DFT results

compound & symmetry & case & functional & remark & result \\
\hline
amorphous In-Ga-Zn oxide (In:Ga:Zn = 1:1:2) & - & O atom (bonded to 1 In, 1 Ga and 2 Zn; 2.44 Å from the defect) at an O vacancy (charge +2; the missing O was bonded to 1 In, 1 Ga and 2 Zn; nearest metals Zn at 2.4 Å, In at 2.4 Å, Zn at 2.6 Å, Ga at 2.8 Å and Ga at 3.6 Å) & HSE06 on r2SCAN geometries & such values missed their lab check; a learned potential made the glass; includes a lasting rearrangement of the glass; the sign means little, as η is near 1 & quadrupole coupling C_Q of ¹⁷O -2.03 MHz \\
a-InGaZnO4 (cooling rate 3 K/ps) & - & O atom (bonded to 2 Ga and 2 Zn at 1.88 to 2.01 Å), non-defective cell, melt-quench realization 8 & LAK on r2SCAN geometries & such values missed their lab check; a learned potential made the glass & quadrupole coupling C_Q of ¹⁷O 2.78 MHz \\
gas-phase reaction Cu(hfac)(CNMe) → Cu(hfac) + CNMe & - & CNMe: methyl isocyanide, hfac: hexafluoroacetylacetonato & a collision-limit estimate on ωB97M(2)//PBE0-D3(BJ) & not checked against measurements & log10 of an upper bound on the high-pressure rate constant in s⁻¹ (200 °C) -6.2; log10 of an upper bound on the high-pressure rate constant in s⁻¹ (300 °C) -2.1; log10 of an upper bound on the high-pressure rate constant in s⁻¹ (400 °C) 0.7 \\
IrI2* → IrI* + I* on Ir(111) & - & - & harmonic transition-state theory on r2SCAN+rVV10//rev-vdW-DF2 & the same calculation in rev-vdW-DF2 missed its lab check on barriers & log10 of the forward rate constant in s⁻¹ (200 °C) 9.0; log10 of the forward rate constant in s⁻¹ (300 °C) 9.6; log10 of the forward rate constant in s⁻¹ (400 °C) 10.0; log10 of the backward rate constant in s⁻¹ (300 °C, per site at unit coverages) 8.9 \\
low quartz (SiO2) & - & Ga_Si, charge +1, spin 1, about C1 symmetry, nucleus: Si with 4 O at 1.58 to 1.69 Å, 1.69 Å from the atom with the most spin, the lower in isotropic coupling's size of 2 such & HSE06 hybrid DFT & HSE06, which gave the structure, may spread the hole too far; the isotropic part lacks core polarization & isotropic ²⁹Si hyperfine coupling a 14.8 MHz; axial ²⁹Si hyperfine coupling b (A∥ = a + 2b) 0.36 MHz \\
In-Ga-Zn oxide (amorphous, 2:1:1 metal atomic ratio) & - & O atom (bonded to 1 In, 1 Ga and 1 Zn; 2.75 Å from the defect) at interstitial H (charge -1; as H on metal; nearest metals In at 1.8 Å, Ga at 2.6 Å, Zn at 2.7 Å, Zn at 2.7 Å and In at 2.7 Å) & LAK on r2SCAN geometries & such values missed their lab check; a learned potential made the glass; usually not the lowest form at this charge; includes a lasting rearrangement of the glass & quadrupole coupling C_Q of ¹⁷O 5.40 MHz \\
interstitial C near the interface of SiO2 on the polar faces of 4H-SiC & - & 6.1 Å into the 4H-SiC from interface 2, the C face, (000-1), of 4H-SiC against SiO2, bonded to 1 C + 2 Si at charge +2, bonded to 4 Si at charge -2 & HSE06 hybrid DFT & one site in one model & net spin moment (charge state +2) 0.00 μB; length of the C atom's shortest bond, to C (charge state +2) 1.251 Å; intrinsic atomic orbital (IAO) charge of the C atom (charge state +2) -0.28 e \\
the gas-phase dissociative ionization e⁻ + RhCp(CO)(SMe2) → RhCp(SMe2)⁺ + CO + 2 e⁻ & - & - & ωB97M-V//ωB97X-D3(BJ) & not checked against measurements & thermochemical threshold energy at 0 K 7.92 eV \\
Ru2Sc & P63/mmc, #194 & - & RPBE & not checked against measurements & product ρλ of resistivity and mean free path (constant mean free path, along a) 14.1 ×10⁻¹⁶ Ω m²; product ρλ of resistivity and mean free path (constant mean free path, along c) 6.57 ×10⁻¹⁶ Ω m²; product ρλ of resistivity and mean free path (constant mean free path, averaged over directions) 10.2 ×10⁻¹⁶ Ω m² \\
Mo & Im-3m, #229 & free-standing (110) nanofilm (thickness 2.9 nm), 13 atomic planes, ordered array of 7.1 H adatoms per nm² on the upper surface, at 300 K, current flow in the [001] direction & r2SCAN meta-GGA & not checked against measurements & ballistic conductance per width 41.5 G₀/nm; ballistic conductance per cross-sectional area 1.11 ×10¹⁵ S/m²; ratio to the bulk's ballistic conductance per area 0.900; ratio to the bulk's conductivity (at the same constant relaxation time) 0.748; ratio to the clean film's ballistic conductance (along the same crystal direction) 0.870 \\
MoP & P-6m2 & free-standing 1.12 nm thick (10-10) film, 8 atomic layers, unlike faces with the top one P-terminated, 300 K, current along [1-210] & r2SCAN meta-GGA & not checked against measurements & ballistic conductance per width 8.01 G₀/nm; ballistic conductance per cross-sectional area 0.553 ×10¹⁵ S/m²; ratio to the bulk's ballistic conductance per area 0.923; ratio to the bulk's conductivity (at the same constant relaxation time) 0.527 \\
fcc Cu Σ9 (221)[1-10] symmetrical tilt grain boundary with S impurity & - & area per solute atom of 0.77 nm² & r2SCAN meta-GGA & not checked against measurements & free-surface segregation energy from a substitutional site in bulk Cu (negative if bound) (solute left where the cleavage finds it) -2.21 eV \\
reaction RuCl2(CO)* → RuCl2* + CO* on Ru/Si-terminated CsCl-type RuSi(110) & - & - & harmonic transition-state theory on RPBE//rev-vdW-DF2 & - & log10 of the forward rate constant in s⁻¹ (200 °C) 0.9; log10 of the forward rate constant in s⁻¹ (300 °C) 2.9; log10 of the forward rate constant in s⁻¹ (400 °C) 4.4; log10 of the backward rate constant in s⁻¹ (300 °C, per site at unit coverages) 1.3 \\
lone NH3 molecule on substrate-free graphene with a C6 ring vacancy whose 6 perimeter carbon sites are occupied by oxygen & - & - & rev-vdW-DF2 on r2SCAN+rVV10 geometries & r2SCAN+rVV10 missed its lab check on the few such cases measured & adsorption energy (in its physisorption well, negative if bound) -0.201 eV \\
gas-phase reaction Zn(C2H5)(dmap) → ZnH(C2H5) + CH3N(CH3)CH2C(CH3)O & - & dmap: 1-dimethylamino-2-propoxide & rev-vdW-DF2//PBE0-D3(BJ) & not checked against measurements & reaction enthalpy at 298 K 133.1 kJ/mol \\
In-Ga-Zn oxide (amorphous, 1:4:1 metal atomic ratio) & - & O atom (bonded to 1 In, 1 Ga and 1 Zn; 2.66 Å from the defect) at an O vacancy (charge +2; the missing O was bonded to 3 Ga; nearest metals Ga at 2.0 Å, Ga at 2.1 Å, Ga at 2.2 Å, Ga at 2.9 Å and Ga at 3.5 Å) & r2SCAN meta-GGA & such values missed their lab check; a learned potential made the glass; includes a lasting rearrangement of the glass & quadrupole coupling C_Q of ¹⁷O -5.30 MHz; field-gradient asymmetry η 0.71 \\
CH3CH2CH2* → CH3CH2CH* + H* on Ru(10-15) & - & - & rev-vdW-DF2 & not checked against measurements & reaction energy (each species adsorbed separately) -0.16 eV \\
NO adsorbed on TiN(111), with a full layer of NH in the places of the next N & - & coverage 1.08 per nm², intact & r2SCAN+rVV10 & an idealized termination; a bond of the surface opens & shortest bond from adsorbate O to surface Ti 1.93 Å; shortest bond from adsorbate N to surface Ti 1.91 Å; largest change in N-O bond length on adsorption 0.184 Å \\
bare Ag(111) surface & - & ordered monolayer of the carboxylic acid C13H26O2 (R-COOH → RCOO* + ½ H2, R = dodecyl) & rev-vdW-DF2 & this kind of calculation missed its lab check & packing density with the lowest energy per molecule (out of 3.97, 4.63 and 5.56) 5.56 molecules/nm² \\
aqueous-phase Si–N bond breaking by H3PO4 in silicon nitride modeled by the Si(NHSiH3)F2-NHSiH3 cluster & - & 3 extra explicit H2O, [etchant] = 1 M, associative pathway & ωB97M-V/C-PCM//B3LYP-D4 & this method missed its lab check & Gibbs energy of the reactant complex relative to the separated reactants (25 °C) 32.8 kJ/mol; Gibbs energy of the first transition state relative to the separated reactants (Si-O forms, 25 °C) 33.9 kJ/mol; Gibbs energy of the first intermediate relative to the separated reactants (adduct, 25 °C) 33.8 kJ/mol; Gibbs energy of the second transition state relative to the separated reactants (2 H transfers, 25 °C) 45.2 kJ/mol; Gibbs energy of the second intermediate relative to the separated reactants (adduct, 25 °C) -2.0 kJ/mol; Gibbs energy of the third transition state relative to the separated reactants (Si-N breaks, 25 °C) 11.4 kJ/mol \\
non-crystalline Ga-Zn oxide of metal composition Ga:Zn = 2:1 & - & Ga atom (bonded to 5 O at 1.83 to 2.07 Å), non-defective cell, melt-quench realization 2 & r2SCAN meta-GGA & such values missed their lab check; a learned potential made the glass & quadrupole coupling C_Q of ⁷¹Ga 9.2 MHz; field-gradient asymmetry η 0.63 \\
a shorted capacitor of polar (Pca21) Hf0.5Zr0.5O2 (111) between Co(0001) electrodes & - & 6 cation planes thick, ordered alloy, hcp Co strained to fit the film, abrupt single-domain model, polarization counted from cubic fluorite & r2SCAN+rVV10 & this method missed its lab check; includes any change in the interface's bonding & change in the electron barrier on polarization switching (pointing away from the electrode minus toward it) 0.01 eV; change in the electron barrier on polarization switching (pointing away from the electrode minus toward it, scaled to a thick film) 0.01 eV; effective screening length 0.002 Å \\
In-Ga-Zn oxide (amorphous, 1:1:4 metal atomic ratio) & - & O atom (bonded to 2 In and 1 Ga; 3.14 Å from the defect) at an O vacancy (charge +2; the missing O was bonded to 1 In, 1 Ga and 1 Zn; nearest metals Ga at 1.9 Å, In at 2.1 Å, Zn at 2.3 Å, Zn at 3.2 Å and Zn at 3.3 Å) & r2SCAN meta-GGA & such values missed their lab check; a learned potential made the glass; includes a lasting rearrangement of the glass & quadrupole coupling C_Q of ¹⁷O 5.08 MHz; field-gradient asymmetry η 0.28 \\
calcium- and zirconium-codoped wurtzite AlN, with 4.17% and 4.17% of cation sites occupied, respectively & - & 0 GPa, Al44Ca2Zr2N48 quasirandom supercell, single configuration, one polar domain & r2SCAN+rVV10 & this method missed its lab check & piezoelectric constant d33 7.4 pm/V; piezoelectric constant d31 -2.9 pm/V; piezoelectric constant d15 -3.0 pm/V; piezoelectric constant d33,f of a clamped film (along c) 5.28 pm/V \\